Computed values

With r2SCAN meta-GGA, we obtain for neutral Tl on the Cs site in CsMgTlF4 (space group I4mm) (cell size N_atoms = 35) an average outward relaxation of the first-neighbor shell around the defect of -0.038 angstrom and a maximum atomic displacement in the host lattice of 0.090 angstrom.
Calculations on a neutral Hf-on-Te antisite (next to 3 Hf) in HfPtTe4 (space group P-3m1) (24-atom cell) with r2SCAN+rVV10 yield an average outward relaxation of the first-neighbor shell around the defect of -0.106 angstrom and a maximum atomic displacement in the host lattice of 0.197 angstrom.
With r2SCAN meta-GGA, we obtain for neutral Ir on the Al site (site 2 of 2) in Ir5GaAl4 (space group P4/mmm) (cell size N_atoms = 40) an average outward relaxation of the first-neighbor shell around the defect of 0.054 angstrom and a maximum atomic displacement in the host lattice of 0.061 angstrom.
With r2SCAN meta-GGA, we obtain for a neutral Ca vacancy (site 2 of 3) in Ca5AuZn4 (space group P4/mmm) (40-atom cell) an average outward relaxation of the first-neighbor shell around the defect of -0.810 angstrom and a maximum atomic displacement in the host lattice of 0.813 angstrom.
With r2SCAN meta-GGA, we obtain for the neutral Ge vacancy (next to 10 Ni) in CoNi6Ge4 (space group P3m1) (cell size N_atoms = 33) an average outward relaxation of the first-neighbor shell around the defect of -0.068 angstrom and a maximum atomic displacement in the host lattice of 0.986 angstrom.
With r2SCAN meta-GGA, we obtain for the neutral Al vacancy in Y3NiCu2Al3 (space group P31m) (cell size N_atoms = 27) an average outward relaxation of the first-neighbor shell around the defect of 0.142 angstrom and a maximum atomic displacement in the host lattice of 0.274 angstrom.
Calculations on the neutral Ga vacancy (site 2 of 2) in Ga6AlAs7 (space group R3) (cell size N_atoms = 42) with r2SCAN meta-GGA yield an average outward relaxation of the first-neighbor shell around the defect of -0.219 angstrom and a maximum atomic displacement in the host lattice of 0.225 angstrom.
With r2SCAN meta-GGA, we obtain for a neutral S vacancy (next to 3 Hf, 3 S and 1 Zr) in HfZr2S6 (space group P-3m1) (36-atom cell) an average outward relaxation of the first-neighbor shell around the defect of -0.178 angstrom and a maximum atomic displacement in the host lattice of 0.695 angstrom.